First-principles data

Task: estimate the the study of doping limits (r2SCAN, against HSE06's band edges) result for CaLaMgTaO₆ (Pc).
Answer: n-type Fermi-level pinning position below the conduction band edge 1.17 eV and p-type pinning level E_pin − E_VBM 2.26 eV